| Compound | Space group | Theory | Softest optical mode frequency at q = 0 (negative if unstable) [1/cm] |
|---|---|---|---|
| TaTi₂Si₂C₅ | P3m1, No. 156 | PBEsol | 62.80 |
| LiHg₂TlTe₄ | I4̄2m, No. 121 | r2SCAN | 24.05 |
| Ag₉Au | Pmmm, No. 47 | PET-MAD-S 1.6 (machine-learned potential) | 26.34 |
| Fe₂Co₃Cu₃ | P4̄m2, No. 115 | EAM (force field) | 133.8 |